HSE06 gives K2PbCeS4 (P2/m) a computed minimum vertical gap between the valence and conduction bands of 1.48 eV, a computed energy gap including spin-orbit interaction of 1.25 eV and a computed smallest direct gap including spin–orbit coupling (SOC) of 1.36 eV.
r2SCAN predicts that GeS$_{4}$Te$_{4}$V$_{4}$ (F$\bar{4}$3m, no. 216) has a density-of-states mass of conduction electrons of 0.22 m₀, an effective density of states in the conduction band at 300 K of 2.7e+18 cm^-3, an energy separation to the next conduction band of the same spin of 0.37 eV, an effective hole mass of 2.9 m₀, a density-of-states mass m$_{d}$* for holes of 4.0 m₀ and an effective density of states for holes at T = 300 K of 2e+20 cm^-3.